Computed values

| compound | symmetry | theory | heat of formation [eV/atom] |
|---|---|---|---|
| FeRuTe4 | P2/m | MACE-MPA-0 (machine-learned potential) | -0.26 |